Hg3Zn4Te7 (Cm, monoclinic)
functional: HSE
computed widest gap near the Fermi level: 0.901 eV
computed gap between filled and empty levels: 0.901 eV

VMnRuCo (F-43m), (110) surface, 4.1 Å film
functional: r2SCAN+rVV10
remark: doubtful
density of states within about 0.2 eV of the Fermi level: 0.835 states/eV per atom
spin polarisation near the Fermi level: -48.07 %
largest spin moment on one atom: 4.071 μB

Li2CdSiTe4 (I-42m, tetragonal)
functional: r2SCAN0
computed band gap: 3.04 eV

Ba4CaInAl5 (P-6m2, hexagonal), neutral In on the Ca site (In_Ca), supercell size: 44 atoms
functional: r²SCAN
mean outward shift of the defect site's first shell of neighbours: 0.060 Å
largest shift of a host atom: 0.326 Å

K2CoS2 (Ibam, orthorhombic)
functional: HSE
remark: not the ground state
computed widest gap near the Fermi level: 2.701 eV
computed gap between filled and empty levels: 2.701 eV
largest spin moment on one atom: 2.586 μB

Ir3Ni4 (I4/mmm), Pt substituting for Ir (next to 8 Ir and 4 Ni), 1 in 15
functional: HSE
substitution energy: 0.02 eV

(110) ZrAg4 surface (I4/m, tetragonal), slab thickness = 18.5 Å
functional: r²SCAN
mean distance to the nearest neighbour: 2.897 Å
distance between the film's outermost nuclei: 17.68 Å
shortest distance between two atoms: 2.872 Å

La6As2P3S (C2/m, monoclinic), neutral As on the P site (As_P) (site 2 of 2), supercell size: 36 atoms
functional: r²SCAN
density of states within about 0.4 eV of the Fermi level: 0.220 states/eV per atom

(100) Ag2HgSI2 surface (Cmc2_1, orthorhombic), slab thickness = 13.6 Å
functional: HSE
electron affinity: 4.09 eV

Au3Sn3Bi2Sb (P1, triclinic)
functional: HSE
remark: doubtful: it includes the strain energy of another functional's geometry
formation energy: 0.02 eV/atom

CaZnSn (Pnma), (001) surface, 11.9 Å film
functional: HSE
computed band gap: 0.00 eV

ScTaFe4 (F-43m, cubic)
functional: r²SCAN
lattice constant a: 6.940 Å

pyrite-type GeN2, Sn substituting for Ge (Sn_Ge), 1/8 substitution
functional: PET-MAD-S 1.6 (machine-learned potential)
substitution energy: 0.85 eV

NaLi4NBr2 (R-3m, rhombohedral)
functional: GGA-PBEsol
elastic Debye temperature: 351.9 K

L12 Pt3Sn (Pm-3m, cubic)
functional: GGA-PBEsol
density of states within about 0.4 eV of the Fermi level: 0.341 states/eV per atom

Sc2PdCu (P4/mmm, tetragonal)
functional: MS-B86bl
computed band gap: 0.00 eV